Task: estimate the r2SCAN-D4//ωB97X-D3(BJ) result for Cl atom loss from gaseous MoOClI to form MoOI (remark: not checked against measurements).
Answer: bond strength (BDE, 0 K) 4.49 eV

Task: estimate the ωB97M-V//ωB97X-D3(BJ) result for O atom loss from gaseous CrOF4 to form CrF4 (remark: not checked against measurements; the double hybrid and the other functionals disagree).
Answer: bond strength (BDE, 0 K) 1.06 eV

Q: What does r2SCAN-D4//ωB97X-D3(BJ) give for the dissociation of gaseous (CuI)2 into its monomers (remark: not checked against measurements)?
A: The bond strength (BDE, 0 K) is 2.59 eV.

Task: estimate the ωB97M-V//ωB97X-D3(BJ) result for the gas-phase dissociation GeOF → GeO + F (remark: not checked against measurements).
Answer: bond strength (BDE, 0 K) 2.59 eV

Task: estimate the PBE0-D3(BJ)//ωB97X-D3(BJ) result for the ZrF2(OH) + OH dissociation channel of the isolated ZrF2(OH)2 molecule (remark: not checked against measurements).
Answer: bond strength (BDE, 0 K) 5.33 eV

Q: What does ωB97M-V//ωB97X-D3(BJ) give for the RuH(CO)2 + CO dissociation channel of the isolated RuH(CO)3 molecule (remark: not checked against measurements)?
A: The bond strength (BDE, 0 K) is 1.50 eV.

Q: What does r2SCAN-D4//ωB97X-D3(BJ) give for the gas-phase dissociation EtC≡CEt → CH3CH2CC + C2H5 (parent molecule: 3-hexyne) (remark: not checked against measurements)?
A: The bond strength (BDE, 0 K) is 5.01 eV.

Q: What does B2GP-PLYP-D3(BJ)//ωB97X-D3(BJ) give for the gas-phase dissociation Sn(iPr)(NMe2) → Sn(iPr) + NMe2 (remark: not checked against measurements)?
A: The bond strength (BDE, 0 K) is 2.79 eV.

Task: estimate the r2SCAN-D4//ωB97X-D3(BJ) result for the gas-phase dissociation Se(OMe) → Se + OCH3 (remark: not checked against measurements).
Answer: bond strength (BDE, 0 K) 2.33 eV

Task: estimate the ωB97M-V//ωB97X-D3(BJ) result for the gas-phase dissociation SiHFCl2 → SiHFCl + Cl (remark: not checked against measurements).
Answer: bond strength (BDE, 0 K) 4.93 eV

Task: estimate the PBE0-D3(BJ)//ωB97X-D3(BJ) result for Br atom loss from gaseous TeHBr to form TeH (remark: not checked against measurements).
Answer: bond strength (BDE, 0 K) 2.09 eV

Q: What does CCSD(T)//ωB97X-D3(BJ) give for the reaction HfH(g) → Hf(g) + H(g) (remark: not checked against measurements; an atom's spin-orbit lowering may be too small)?
A: The bond strength (BDE, 0 K) is 2.80 eV.

Q: What does ωB97M-V//ωB97X-D3(BJ) give for the gas-phase dissociation Ir(EtCp)(CO)2 → Ir(CO)2 + EtCp (remark: not checked against measurements)?
A: The bond strength (BDE, 0 K) is 4.04 eV.

Q: What does r2SCAN-D4//ωB97X-D3(BJ) give for the gas-phase dissociation SnCl4(OMe2) → SnCl3(OMe2) + Cl (remark: not checked against measurements)?
A: The bond strength (BDE, 0 K) is 3.36 eV.

Q: What does PBE0-D3(BJ)//ωB97X-D3(BJ) give for the gas-phase dissociation CF3CHFCF3 → CF3CHFCF2 + F (parent molecule: 1,1,1,2,3,3,3-heptafluoropropane) (remark: not checked against measurements)?
A: The bond strength (BDE, 0 K) is 5.12 eV.

Task: estimate the PBE0-D3(BJ)//ωB97X-D3(BJ) result for the gas-phase dissociation Ir(hfac)(C2H4)2 → Ir(hfac)(C2H4) + C2H4 (hfac: hexafluoroacetylacetonato) (remark: not checked against measurements).
Answer: bond strength (BDE, 0 K) 2.44 eV

Task: estimate the ωB97M-V//ωB97X-D3(BJ) result for the gas-phase dissociation AlH(tBu) → AlH + tBu (remark: not checked against measurements).
Answer: bond strength (BDE, 0 K) 1.27 eV

Q: What does ωB97M-V//ωB97X-D3(BJ) give for the RuH2(CO)3 + CO dissociation channel of the isolated RuH2(CO)4 molecule (remark: not checked against measurements)?
A: The bond strength (BDE, 0 K) is 1.51 eV.

Task: estimate the PBE0-D3(BJ)//ωB97X-D3(BJ) result for the gas-phase dissociation SnCl3(NSi2H6) → SnCl2(NSi2H6) + Cl (remark: not checked against measurements).
Answer: bond strength (BDE, 0 K) 3.57 eV

Q: What does PBE0-D3(BJ)//ωB97X-D3(BJ) give for the gas-phase dissociation Ru(C4H6)(CO) → Ru(CO) + 1,3-C4H6 (ligand: butadiene) (remark: not checked against measurements)?
A: The bond strength (BDE, 0 K) is 2.58 eV.

Task: estimate the CCSD(T)//ωB97X-D3(BJ) result for the Zr(SH) + SH dissociation channel of the isolated Zr(SH)2 molecule (remark: not checked against measurements; a ground state's spin is unsure).
Answer: bond strength (BDE, 0 K) 4.20 eV

Q: What does ωB97M-V//ωB97X-D3(BJ) give for the IrCl + PF3 dissociation channel of the isolated IrCl(PF3) molecule (remark: not checked against measurements)?
A: The bond strength (BDE, 0 K) is 2.24 eV.

Task: estimate the r2SCAN-D4//ωB97X-D3(BJ) result for the gas-phase dissociation Rh(EtCp)(CO)2 → Rh(CO)2 + EtCp (remark: not checked against measurements).
Answer: bond strength (BDE, 0 K) 3.71 eV

Q: What does PBE0-D3(BJ)//ωB97X-D3(BJ) give for the gas-phase dissociation Ta(OEt)5 → Ta(OEt)4 + OEt (remark: not checked against measurements; a structure keeps a stray imaginary mode)?
A: The bond strength (BDE, 0 K) is 4.27 eV.

Q: What does r2SCAN-D4//ωB97X-D3(BJ) give for the gas-phase dissociation AsH(OMe) → As(OMe) + H (remark: not checked against measurements)?
A: The bond strength (BDE, 0 K) is 2.83 eV.

Q: What does ωB97M-V//ωB97X-D3(BJ) give for the gas-phase dissociation Si2H3 → SiH2Si + H (parent molecule: disilenyl radical) (remark: not checked against measurements)?
A: The bond strength (BDE, 0 K) is 2.77 eV.

Task: estimate the B2GP-PLYP-D3(BJ)//ωB97X-D3(BJ) result for the gas-phase dissociation Ru(CO)(PF3) → Ru(CO) + PF3 (remark: not checked against measurements; a ground state's spin is unsure).
Answer: bond strength (BDE, 0 K) 2.00 eV

Q: What does ωB97M-V//ωB97X-D3(BJ) give for the gas-phase dissociation MoH(CO)5 → MoH(CO)4 + CO (remark: not checked against measurements)?
A: The bond strength (BDE, 0 K) is 1.44 eV.

Task: estimate the B2GP-PLYP-D3(BJ)//ωB97X-D3(BJ) result for Br atom loss from gaseous TaClBr3 to form TaClBr2 (remark: not checked against measurements; a ground state's spin is unsure).
Answer: bond strength (BDE, 0 K) 3.95 eV

Task: estimate the CCSD(T)//ωB97X-D3(BJ) result for the gas-phase dissociation Zr(OMe)3 → Zr(OMe)2 + OCH3 (remark: not checked against measurements; a ground state's spin is unsure).
Answer: bond strength (BDE, 0 K) 5.23 eV

Task: estimate the r2SCAN-D4//ωB97X-D3(BJ) result for the reaction NbCl(g) → Nb(g) + Cl(g) (remark: not checked against measurements).
Answer: bond strength (BDE, 0 K) 4.51 eV

Q: What does ωB97M-V//ωB97X-D3(BJ) give for the gas-phase dissociation SnMe(NMe2) → SnMe + NMe2 (remark: not checked against measurements)?
A: The bond strength (BDE, 0 K) is 2.67 eV.